Calculated properties

ordered Mg0.75Cd0.25Te (P-43m, No. 215), Mo dopant on a Cd site, chemically ordered alloy
functional: hybrid DFT (HSE06)
emission linewidth at 300 K for electron capture by the +1 charge state: 0.33 eV